{"formula": "rhombohedral Sc₂InGaO₆", "sg": "No. 155", "case": "R32 order with 100% unlike pairs", "xc": "PBE", "remark": "doubtful", "reciprocal of the direction-averaged inverse hole effective mass [m_0]": 2.190}
{"formula": "YAl4BN6", "sg": "P3m1", "case": "at 3 GPa", "xc": "revPBE", "remark": "doubtful", "reciprocal of the direction-averaged inverse hole effective mass [m_0]": 1.051}
{"formula": "orthorhombic ordered W₀.₅Mo₀.₅S₂", "sg": "No. 51", "case": "on the lattice of WMoSe4", "xc": "optB88-vdW", "reciprocal of the direction-averaged inverse hole effective mass [m_0]": 0.806}
{"formula": "NaSbBr₄", "case": "2D sheet, on the lattice of AgSbBr4", "xc": "AM05", "remark": "doubtful", "reciprocal of the direction-averaged inverse hole effective mass [m_0]": 2.194}
{"formula": "trigonal PbSiC₂", "sg": "No. 156", "case": "on the lattice of SnSiC2", "xc": "r2SCAN", "reciprocal of the direction-averaged inverse hole effective mass [m_0]": 0.424}
{"formula": "monoclinic Ga₅AlP₆", "sg": "No. 6", "case": "+1.5% biaxial strain in the (001) plane", "xc": "PBEsol", "reciprocal of the direction-averaged inverse hole effective mass [m_0]": 0.225, "strain energy Es [meV/atom]": 5.118, "average in-plane normal stress (+ tensile, − compressive) [GPa]": 2.776}
{"formula": "tetragonal LuNbO₄", "sg": "No. 115", "case": "at 12 GPa", "xc": "PW91", "reciprocal of the direction-averaged inverse hole effective mass [m_0]": 1.313}
{"formula": "monoclinic ordered Hf₀.₅Zr₀.₅O₂", "sg": "No. 11", "case": "-1.5% biaxial strain in the (010) plane", "xc": "PBEsol", "remark": "doubtful", "reciprocal of the direction-averaged inverse hole effective mass [m_0]": 1.649}
{"formula": "beta-Si₃N₄", "sg": "No. 176", "case": "+2% biaxial strain in the (0001) plane", "xc": "PBEsol", "remark": "doubtful", "reciprocal of the direction-averaged inverse hole effective mass [m_0]": 1.184}
{"formula": "rhombohedral ordered In₀.₅Al₁.₅O₃", "sg": "No. 146", "xc": "LDA", "reciprocal of the direction-averaged inverse hole effective mass [m_0]": 2.066}
{"formula": "hexagonal BiAlO₃", "sg": "No. 194", "xc": "PBE", "reciprocal of the direction-averaged inverse hole effective mass [m_0]": 1.266}
{"formula": "orthorhombic CsSnClI₂", "sg": "No. 47", "case": "-1.5% uniaxial strain along [010]", "xc": "LAK", "reciprocal of the direction-averaged inverse hole effective mass [m_0]": 0.393}
{"formula": "monoclinic Sc₂TaNbO₈", "sg": "No. 3", "case": "-1.2% uniaxial strain along [100]", "xc": "PBEsol", "remark": "doubtful", "reciprocal of the direction-averaged inverse hole effective mass [m_0]": 1.984}
{"formula": "rhombohedral Sc₄Al₃N₇", "sg": "No. 166", "case": "+2% biaxial strain in the (0001) plane, other dimensions held", "xc": "PBEsol", "reciprocal of the direction-averaged inverse hole effective mass [m_0]": 0.436, "strain energy Es [meV/atom]": 13.59, "average in-plane normal stress (+ tensile, − compressive) [GPa]": 10.76}
{"formula": "monoclinic La₂TaSbO₈", "sg": "No. 8", "case": "-1% biaxial strain in the (010) plane", "xc": "r2SCAN", "remark": "doubtful", "reciprocal of the direction-averaged inverse hole effective mass [m_0]": 2.613}
{"formula": "goethite (HFeO₂)", "sg": "No. 62", "case": "+2% biaxial strain in the (010) plane", "xc": "PBEsol+U", "reciprocal of the direction-averaged inverse hole effective mass [m_0]": 1.398, "largest local magnetic moment (spin contribution) [μB]": 4.167, "experimental value": "unstrained HFeO2 (goethite, Pnma): ordered moment = 3.8 μB (for Fe)"}
{"formula": "monoclinic Cd₄SSe₂Te", "sg": "No. 8", "case": "-2% uniaxial strain along [010]", "xc": "PBE", "reciprocal of the direction-averaged inverse hole effective mass [m_0]": 0.141, "strain energy Es [meV/atom]": 1.778, "σ_uniaxial (tensile > 0) [GPa]": -0.901}
{"formula": "SiO2", "sg": "Cc", "xc": "r2SCAN", "remark": "doubtful", "reciprocal of the direction-averaged inverse hole effective mass [m_0]": 2.336}
{"formula": "cubic Hf₃N₄", "sg": "No. 220", "xc": "WC", "reciprocal of the direction-averaged inverse hole effective mass [m_0]": 0.599}
{"formula": "tetragonal In₂ZnF₄", "sg": "No. 139", "xc": "PBEsol", "reciprocal of the direction-averaged inverse hole effective mass [m_0]": 1.274}
{"formula": "trigonal Rb₄GaNbF₁₂", "sg": "No. 164", "case": "on the lattice of Rb4GaVF12", "xc": "PBEsol", "remark": "doubtful: the result may have an error that comes from the set-up or the analysis", "reciprocal of the direction-averaged inverse hole effective mass [m_0]": 6.684}
{"formula": "trigonal Sc₃Ga₂AlN₆", "sg": "No. 156", "case": "+1.5% biaxial strain in the (0001) plane", "xc": "PBE", "remark": "doubtful", "reciprocal of the direction-averaged inverse hole effective mass [m_0]": 3.024}
{"formula": "GeSi3C4", "sg": "P3m1", "case": "+1.5% uniaxial strain along [0001], other dimensions held", "xc": "GFN1-xTB (tight binding)", "reciprocal of the direction-averaged inverse hole effective mass [m_0]": 0.922, "strain energy Es [meV/atom]": 3.387, "σ_uniaxial (tensile > 0) [GPa]": 6.174}
{"formula": "monoclinic ordered In₀.₇₅Sc₀.₂₅N", "sg": "No. 7", "xc": "PBE", "remark": "doubtful", "reciprocal of the direction-averaged inverse hole effective mass [m_0]": 0.428}
{"formula": "ZrSSe", "case": "2D sheet", "xc": "PBEsol", "reciprocal of the direction-averaged inverse hole effective mass [m_0]": 0.197}
{"formula": "rhombohedral In₄SiGe₃O₁₄", "sg": "No. 166", "case": "-1% uniaxial strain along [1-100]", "xc": "r2SCAN", "remark": "doubtful", "reciprocal of the direction-averaged inverse hole effective mass [m_0]": 3.989}
{"formula": "rhombohedral ScGa₂AlO₆", "sg": "No. 146", "xc": "PBE", "remark": "doubtful", "reciprocal of the direction-averaged inverse hole effective mass [m_0]": 2.224}
{"formula": "rhombohedral ordered Sc₀.₈In₀.₂N", "sg": "No. 166", "case": "+3.38% shear strain between [0001] and [1-100]", "xc": "PBEsol", "reciprocal of the direction-averaged inverse hole effective mass [m_0]": 0.384, "strain energy Es [meV/atom]": 4.969, "shearing stress (τ) [GPa]": 4.109}
{"formula": "rhombohedral Sc₅AlN₆", "sg": "No. 146", "case": "on the lattice of Ga5AlN6", "xc": "r2SCAN", "remark": "doubtful", "reciprocal of the direction-averaged inverse hole effective mass [m_0]": 4.318}
{"formula": "trigonal In₂GaAl₃N₆", "sg": "No. 157", "case": "+2.4% uniaxial strain along [0001], other dimensions held", "xc": "PBE", "reciprocal of the direction-averaged inverse hole effective mass [m_0]": 0.428, "strain energy Es [meV/atom]": 6.964, "σ_uniaxial (tensile > 0) [GPa]": 7.497}
{"formula": "trigonal ordered Cd₀.₂Zn₀.₈S", "sg": "No. 156", "case": "+2% biaxial strain in the (0001) plane, other dimensions held", "xc": "r2SCAN", "reciprocal of the direction-averaged inverse hole effective mass [m_0]": 0.682, "strain energy Es [meV/atom]": 7.683, "average in-plane normal stress (+ tensile, − compressive) [GPa]": 2.989}
{"formula": "tetragonal Pb₃Sn₂ZnS₆", "sg": "No. 99", "xc": "r2SCAN", "reciprocal of the direction-averaged inverse hole effective mass [m_0]": 0.190}